Calculated properties

Zr3Pt2LiZn3 (space group P-62m); PET-OMAD-S (machine-learned potential); lowest optical phonon at the zone centre (negative if imaginary) 102.4 cm⁻¹
ZrMgSi (space group P-6m2); r2SCAN; energy of formation -0.26 eV/atom
GaAlTe2Se (space group Cm); PBEsol; density of states within about 0.4 eV of the Fermi level 0.101 states/eV per atom; highest zone-centre vibration of the computed cell 337.5 cm⁻¹
copper germanium telluride (space group Imm2), -2.25% uniaxial strain along [001], other dimensions held; r2SCAN (remark: without LO-TO splitting); top optical phonon 225 cm-1
MgIn2GeN4 (space group I-42m); HSE06; calculated band gap 1.99 eV
tin disulfide (space group P21); r2SCAN; energy of formation -0.36 eV/atom; vs measured: SnS2 (P-3m1): formation enthalpy = -154 kJ/mol (298 K)
InAl3As3Sb (space group P3m1); LAK; mean electron mass 0.12 m_e
Ga2Ge2O7 (space group Fd-3m); r2SCAN; highest zone-centre vibration of the computed cell 901.5 cm⁻¹